DFT results

With r2SCAN, we obtain for Ti2GeSi (Pmn21) a magnetic moment per atom of 0.00 μB/atom. Calculations on HfCo4Si2 (P4_2/mnm, no. 136) with r2SCAN yield a magnetic moment per atom of 0.78 μB/atom. Calculations on Ta15SnGeC14 (P2_1/m, no. 11) with r2SCAN yield a magnetic moment per atom of 0.00 μB/atom. With r2SCAN-L, we obtain for V5N6 (P6_3/mcm, no. 193) a magnetic moment per atom of 0.08 μB/atom. Calculations on BiPtSe (P213) with r2SCAN yield a magnetic moment per atom of 0.00 μB/atom. With r2SCAN, we obtain for CsAl3Si2F18 (P3m1) a magnetic moment per atom of 0.00 μB/atom. Calculations on FeSi22O44(AsO4) (P1) with r2SCAN (remark: the magnetic order is undecided) yield a magnetic moment per atom of 0.07 μB/atom. Calculations on AlTi15O32 (I-4m2, no. 119) with r2SCAN (remark: the magnetic order is undecided) yield a magnetic moment per atom of 0.02 μB/atom.